DFT results

[r2SCAN with HSE06 band edges] Ni3Sn4 on zinc oxide (000-1) (remark: this method failed its lab check): φBn = 0.10 eV, φBp = 2.40 eV
[r2SCAN+rVV10 with HSE06 band edges] lithium peroxide (11-20) (P63/mmc)/lithium tantalate (11-20) (R3c) junction: ΔEv (LiO relative to LiTaO3) = 0.79 eV, ΔEc (LiO relative to LiTaO3) = -0.10 eV
[r2SCAN+rVV10] film of AlInN2 (010) (Pmc21) [wurtzite (10-10)] on strontium tungstate (101) (I41/a): work of interfacial separation = 0.90 J/m^2, shortest interfacial contact distance = 2.21 Å, dipole potential step across the interface = 1.56 eV
[r2SCAN+rVV10] film of zirconia (100) (Pca21) on copper (100) (Fm-3m) (remark: an idealized interface; this method failed its lab check): inverse areal capacitance of the interface with ions free to relax = 0.8 m²/F, relaxed-ion interfacial contribution to the equivalent oxide thickness = 0.3 Å
[r2SCAN+rVV10 with HSE06 band edges] indium (110) (I4/mmm) on a lanthanum aluminate (100) (Pm-3m) substrate (remark: this method failed a lab check: a barrier's change between two metals on one substrate): φBn = 1.43 eV, φBp = 3.44 eV
[r2SCAN+rVV10 with HSE06 band edges] zinc silicon arsenide (110) (I-42d)/AlGaAs2 (100) (P-4m2) [zincblende (110)] junction (remark: not checked against measurements): ΔEv (ZnSiAs2 relative to AlGaAs2) = 0.14 eV, ΔEc (ZnSiAs2 relative to AlGaAs2) = 0.08 eV
[r2SCAN with HSE06 band edges] α-FeSi2 on Si(111), with segregated Se (remark: this method failed its lab check): φBn = 0.48 eV, φBp = 0.64 eV
[r2SCAN+rVV10] lead (111) on top of β-NaFeO2-type magnesium silicon nitride (010) (remark: this method failed its lab check): work of separation (WoS) = 0.54 J/m^2, Wad (capped at 2γ_metal) = 0.54 J/m^2, equilibrium contact angle = 81 °
[HSE06+SOC] aluminum arsenide/InxGa1−xAs (x = 0.125), pseudomorphic on AlAs(001): ΔEc (In0.125Ga0.875As relative to AlAs) = -0.283 eV, ΔEv (AlAs relative to In0.125Ga0.875As) = -0.630 eV, theoretical band gap Eg of AlAs = 1.992 eV, theoretical band gap Eg of In0.125Ga0.875As = 1.079 eV
[r2SCAN with HSE06 band edges] silver on silicon (100): φBn = 0.67 eV, φBp = 0.45 eV [experimental value: Ag on Si: Schottky barrier for electrons 0.78 eV (n-type, typical value), Schottky barrier for holes 0.55 eV (p-type)]
[HSE06+SOC] In0.8125Ga0.1875As0.4375P0.5625/In0.8125Ga0.1875P on InP(001): ΔEc (In0.8125Ga0.1875P relative to In0.8125Ga0.1875As0.4375P0.5625) = 0.224 eV, ΔEv (In0.8125Ga0.1875As0.4375P0.5625 relative to In0.8125Ga0.1875P) = 0.156 eV, theoretical band gap Eg of In0.8125Ga0.1875As0.4375P0.5625 = 0.988 eV, theoretical band gap Eg of In0.8125Ga0.1875P = 1.368 eV
[r2SCAN+rVV10] I-4 Ni3P(101) on C2/m Ti8Se3(001): work of interfacial separation = 3.54 J/m^2, shortest interfacial contact distance = 2.26 Å, interfacial contact potential = 1.26 eV
[HSE06+SOC] gallium phosphide/AlAs1−xPx (x = 0.875), pseudomorphic on AlAs0.125P0.875(001): ΔEc (AlAs0.125P0.875 relative to GaP) = -0.461 eV, ΔEv (GaP relative to AlAs0.125P0.875) = 0.555 eV, theoretical band gap Eg of GaP = 2.075 eV, theoretical band gap Eg of AlAs0.125P0.875 = 2.169 eV
[r2SCAN+rVV10 with HSE06 band edges] thulium (0001) (P63/mmc) on a MgPSe3 (0001) (R-3) substrate (remark: this method failed a lab check: a barrier's change between two metals on one substrate; 4f levels left out): φBn = 1.59 eV, φBp = 1.42 eV
[r2SCAN+rVV10 with HSE06 band edges] Pnma Ni3B(010) on R-3m YOF(0001) (remark: this method failed a lab check: a barrier's change between two metals on one substrate): φBn = 2.59 eV, φBp = 4.07 eV
[DFT (r2SCAN)] WIr on gallium nitride (0001): specific interfacial energy = 2.46 J/m^2